Computed values

- monoclinic Ni$_2$GeSi (P2$_1$/m, monoclinic): MACE-MPA-0 (machine-learned potential) V/N 12.9 A^3/atom
- monoclinic Ga$_4$Al$_4$P$_3$As$_5$ (Pm, monoclinic), uniaxial [010] strain of +0.8%: PBEsol m$_h$* (harmonic average over directions) 0.234 m_0, strain energy E$_s$ 0.502 meV per atom, applied uniaxial stress (σ > 0 for tension) 0.922 GPa